r²SCAN gives YScTe2 [Pmma] a density of 5.82 g/cm³, a cohesive energy of 4.60 eV/atom and a states at Fermi level of 0.643 per eV per atom.
r²SCAN gives AlTi4Si2N8 [R3m] a density of 4.29 g/cm³, a cohesive energy of 6.25 eV/atom and a states at Fermi level of 0.212 per eV per atom.
r²SCAN gives LiZn2GaO4 [I-42m] a density of 5.00 g/cm³, an energy above competing phases of 13 meV/atom and a cohesive energy of 4.25 eV/atom.
r²SCAN predicts that SrCu2Be [R-3m] has a density of 4.95 g/cm³, an energy above competing phases of 77 meV/atom, a cohesive energy of 3.37 eV/atom and a states at Fermi level of 0.48 per eV per atom.